Calculated properties

In vacancy near the interface of Al2O3 on cation-terminated In0.5Ga0.5As(001), 3.3 Å into the In0.5Ga0.5As from interface 2, the lower cation-terminated (001) face of In0.5Ga0.5As against Al2O3, at a site bonded to 4 As
functional: r2SCAN meta-GGA
remark: one site in one model; one charge is only metastable; the defect moves or rebonds away from this site; not converged with the cell's size; the same calculation in HSE06 missed its lab check
trap energy ET − EV for the +3/+2 transition, with respect to the In0.5Ga0.5As valence band: 0.56 eV

cubic Y2O3, point defect Ge_{Y}, Y site type: 6 × O at mean 2.28 Å, spin polarization 1 μB at q = 0 and 0 μB at q = -1
functional: HSE06 hybrid DFT
remark: one charge is never the lowest (negative U); one vibration describes it poorly; such values missed their lab check
Huang–Rhys factor S for relaxation in charge state 0 from the geometry of charge state -1: 28
effective phonon energy ħΩ in charge state 0, along the 0/-1 configuration coordinate: 46 meV
Huang–Rhys factor S for relaxation in charge state -1 from the geometry of charge state 0: 59
effective phonon energy ħΩ in charge state -1, along the 0/-1 configuration coordinate: 24 meV
emission linewidth at 0 K for electron capture by the 0 charge state: 0.47 eV

parallel heterobilayer of CdCl2 on HfSe2 in the AbC CaB stacking, atomic planes listed from the bottom, A/B/C for anions, layers strained to share one in-plane unit cell
functional: HSE06-D3(BJ) on r²SCAN+rVV10 geometries
remark: not checked against measurements; sensitive to the layer spacing, which this method didn't relax
ΔE_stack vs. AbC AbC: 92.24 meV per unit cell

α-cristobalite SiO2(101) surface with 4.9 single silanol groups per nm², band of the bend of OH bonded to Si (the higher in wavenumber of 2 such; one mode per cell) at the reacting site after the step O-Ru(C5H5)* + H2O + H2O → O-Ru(OH)* + CpH + H2O (earlier: RuCp2 binds at O-H and loses Cp as CpH), A_cell = 1.6 nm²
functional: DFT (PBEsol)
remark: such values missed their lab check in r2SCAN+rVV10; the product may have lower forms
ω_harm: 1121 cm⁻¹

amorphous In-Ga-Zn oxide (In:Ga:Zn = 1:2:1), Ga atom (bonded to 4 O; 2.93 Å from the defect) (the higher in coupling of 2 such) at an O vacancy holding one H (charge -1; as H on metal; the missing O was bonded to 2 Ga and 1 Zn; nearest metals Ga at 1.4 Å, Ga at 2.1 Å, Zn at 2.6 Å, Ga at 2.9 Å and Ga at 3.1 Å)
functional: HSE06 on r²SCAN geometries
remark: such values missed their lab check; a learned potential made the glass; it may ionize in a larger cell; metals trap two of the electrons, and in HSE06 such forms are almost never as stable as charge +1; the sign means little, as η is near 1
⁷¹Ga NMR quadrupolar coupling parameter C_Q: 11.8 MHz

amorphous HfOF2, reaction Hf* + NH3(g) → Hf(NH3)* at a top Hf atom (originally bonded to 6 F), 1.39 nm² cell
functional: HSE06-D3(BJ)//r²SCAN+rVV10
remark: not checked against measurements; a state may be metastable; one site of one small amorphous model
ligand uptake energy (negative = exothermic): -1.36 eV

breaking of the Ge-O bond in a cluster model of GeO2, Ge(OH)3-OGe(OH)3, on reaction with HF in the aqueous phase, 6 additional explicit water molecules, 1 M etchant, associative mechanism
functional: ωB97M-V/C-PCM//B3LYP-D4
remark: this method missed its lab check
effective activation Gibbs energy at 25 °C (maximum rise above the lowest preceding minimum, reactants included): 22.5 kJ mol⁻¹
decadic logarithm of the Eyring–Polanyi rate per bond in s⁻¹ at 25 °C with etchant at 1 mol dm⁻³: 8.9

the intermediate in the aqueous cleavage of the Si-Si bond of SiH2(SiH3)-SiH3 (a cluster model of silicon) by water, 6 further explicit waters, in pure water, direct path with no adduct; at this point: with the bond broken and a new group on the center
functional: B3LYP-D4/C-PCM
r(Si–Si_leaving): 4.121 Å
new Si–O bond length: 1.669 Å
∠(new ligand–central atom–leaving group): 44 degrees

hydroxylated monoclinic HfO2 (-111) facet with 2.3 terminal OH and 2.3 μ-OH groups per nm², O atom (in C8H19HfO3; bonded to H and Hf, and to Hf of the surface) of the adsorbed product of the step O-Hf(OtBu)3* + H2O → O-Hf(OH)(OtBu)2* + tBuOH (earlier: Hf(OtBu)4 binds at O-H and loses OtBu as tBuOH), adsorbate coverage of 0.76 per nm²
functional: PBEsol ΔSCF on r²SCAN+rVV10 geometries
remark: not checked against measurements; the product may have lower forms
O 1s core-level shift with respect to O bound to 2 H atoms in gaseous H2O: -2.56 eV

zinc-blende GaAs, point defect Co_{Ga}, charge -1, spin 3/2, about Td symmetry, nucleus: Co with 4 As at 2.42 Å, part of the defect and with the most spin
functional: PBEsol on HSE06 geometries
local spin population from Voronoi analysis: 2.104 electrons

In2O3 (space group Ia-3), bixbyite, tensile strain along [111] with the remaining stresses zero
functional: r2SCAN meta-GGA
volume change at 13.3% tensile strain: 5.7 %
volume change at 15% tensile strain: 6.7 %
volume change at 17.5% tensile strain: 8.5 %

short-circuited CoSi2(001)/Hf0.5Zr0.5O2(001)/CoSi2(001) capacitor with a ferroelectric Pca2_1 film and Si-terminated electrodes, 8 cation planes thick, ordered alloy, fluorite-type CoSi2 strained to fit the film, abrupt single-domain model, polarization counted from cubic fluorite, with 1 O added for each outermost cation at its top interface
functional: RPBE on r²SCAN+rVV10 geometries
remark: not checked against measurements; the electrode is strained by up to 5.1%; an electrode reconstructed; such voltages were far off in lab checks, mostly with the wrong sign
(φn^top − φn^bottom)/e at zero displacement field: -0.18 V

W (space group Pm-3n), A15-type, [100] tensile loading, transverse and shear stresses relaxed
functional: DFT (PBEsol)
remark: not checked against measurements; in r2SCAN an instability sets in before the peak
engineering strain corresponding to the ideal tensile strength: 30 %

MoCl4 on tetragonal MoSi2(112), Si-terminated, precovered with CH3 (6.5 nm⁻²), lateral cell area: 1.24 nm²
functional: r²SCAN+rVV10//rev-vdW-DF2
remark: the same calculation in rev-vdW-DF2 missed its lab check on clean surfaces; the surface itself rearranges; the layer rearranges into a higher form than its reference, and a lower one may exist; it may split as it lands; the layer has a lower arrangement that the search missed; may include a further rebuilding of the surface
adsorption energy difference from the bare surface (positive if weaker): 2.03 eV

amorphous In-Ga-Zn oxide (In:Ga:Zn = 2:1:3), O atom (bonded to 3 In and 1 Zn; 3.63 Å from the defect) at interstitial H (charge +1; as a hydroxyl; nearest metals Ga at 2.5 Å, In at 2.5 Å, Ga at 2.8 Å, Zn at 2.9 Å and In at 2.9 Å)
functional: HSE06 on r²SCAN geometries
remark: such values missed their lab check; a learned potential made the glass
oxygen-17 quadrupolar coupling C_Q: 4.44 MHz

CuAl2 (space group I4/mcm), random substitution of aluminum by tantalum, Al-site fraction 18%, overall site fraction 11.9/100
functional: DFT (PBEsol)
shortest Ta–Ta distance: 2.60 Å
minimum interatomic distance r_min for Ta-Cu pairs: 2.56 Å
minimum interatomic distance r_min for Ta-Al pairs: 2.61 Å
shortest Cu–Cu distance: 2.34 Å
minimum interatomic distance r_min for Cu-Al pairs: 2.37 Å
shortest Al–Al distance: 2.57 Å